First-principles data

Ag2InSbO6 (P1) / r2SCAN+rVV10 / theoretical density: 6.91 g/cm3 / formation energy ΔE_cp relative to the most competing phases: 111 meV atom⁻¹ / atomisation energy per atom: 3.93 eV atom⁻¹